Simulation summary

We ran r²SCAN+rVV10 on the reaction ZnEt2 → ZnEt* + Et* (dissociative adsorption) on (0001) face of ruthenium with 0.25 monolayer of atomic oxygen in a (2×2) superstructure on threefold hcp sites (lateral cell area of 1.01 nm²) (remark: crowded by its periodic images) and found that its ZPE correction to the adsorption energy of the unreacted adsorbed state is -0.03 eV.